Simulation summary

| formula | system | functional | remark | log10 of the reaction probability per collision from the gas (300 °C, if the layer doesn't block it) |
|---|---|---|---|---|
| reaction Ru(C2H5)Cp(CO)2* → Ru(CH3CH)Cp(CO)2* + H* on C$_2$H$_5$-precovered Ru(0001) (5.0 nm⁻²) | lateral cell area: 1.59 nm² | harmonic transition-state theory on RPBE//rev-vdW-DF2 | the layer rearranges into a higher form than its reference, and a lower one may exist; the search may have missed a lower arrangement of the layer; any barrier to entering the layer is left out; may be too fast, as any rise to the separated fragments isn't counted | -36.8 |
| reaction MoH2(EtCp)2* → MoH(EtCp)2* + H* on Mo(110) precovered with 9.1 H per nm² | lateral cell area: 1.75 nm² | harmonic transition-state theory on optB88-vdW//rev-vdW-DF2 | the same calculation in rev-vdW-DF2 missed its lab check on clean surfaces' barriers; may be too fast, as any rise to the separated fragments isn't counted | 0.0 |
| conversion of adsorbed H$_2$O to adsorbed OH plus adsorbed hydrogen on Rh(111) covered beforehand by 1.3 hfac per nm² | 1.57 nm² cell, hfac: hexafluoroacetylacetonate | harmonic transition-state theory on rev-vdW-DF2 | this method missed its lab check on clean surfaces' barriers; any barrier to entering the layer is left out | -3.9 |
| the reaction N2H4* → NH2NH* + H* on Ir(211) precovered with 12.8 F per nm² | 1.09 nm² cell | harmonic transition-state theory on RPBE//rev-vdW-DF2 | any barrier to entering the layer is left out | 0.0 |